Computed values

crystal; system; functional; remark; E_int at R = 0.9 Å [eV]; E_int at R = 1 Å [eV]; E_int at R = 1.1 Å [eV]; E_int at R = 1.2 Å [eV]; E_int at R = 1.3 Å [eV]; E_int at R = 1.4 Å [eV]
pair of neutral S and W atoms in vacuum; zero of energy at infinitely separated atoms, lowest electronic state obtained; scalar-relativistic Hartree-Fock; "not checked against measurements; lacks spin-orbit coupling, which matters here"; 206.5; 131.2; 85.11; 55.40; 35.37; 21.98